First-principles data

crystal & space group & case & functional & result \\
\hline
Ta2NiS6 & P-3m1 & - & r2SCAN+rVV10 & bulk modulus K 51 GPa \\
MnB$_4$ & Immm & (121) face & r²SCAN & surface energy per unit area 2.84 J/m2 \\
LiBaN & Pca2$_1$ & temperature: 300 & Boltzmann equation in r2SCAN+rVV10 & average κ$_{lat}$ (r2SCAN+vdW, 300 K) 2.72 W/m-K; smallest principal value of the lattice thermal conductivity tensor at 300 K from the Boltzmann transport equation with r²SCAN 1.27 W/m-K; ratio of largest to smallest principal lattice thermal conductivity at 300 K from the phonon Boltzmann equation at the r²SCAN level 4.25; mean phonon Γ/ω at 300 K (r2SCAN BTE) 5.30 %; Wigner coherence term as a fraction of the total lattice thermal conductivity at 300 K (r2SCAN, Boltzmann transport) 16.00 % \\
BaNiP$_2$ & Pmma & - & r²SCAN & density 4.47 g/cc; energy relative to the most stable decomposition products 68 meV/atom; cohesive energy of the solid 4.24 eV atom⁻¹ \\
Hf$_4$RhN$_2$ & I4/mmm & - & PBEsol & average volume per atom 14.5 Å³/atom \\
Be4TeSe3 & P-43m & - & r²SCAN & density 4.49 g/cc; energy relative to the most stable decomposition products 34 meV/atom; cohesive energy of the solid 3.92 eV atom⁻¹ \\
Ti2NbC2N & P63/mmc & - & PBEsol & density 6.23 g/cc; energy relative to the most stable decomposition products 1 meV/atom; N(E$_F$) 0.16 per eV per atom \\
ZrTiN$_2$ & I4$_1$/amd & (100) face & r²SCAN & E$_{vac}$ − E$_F$ 2.38 eV \\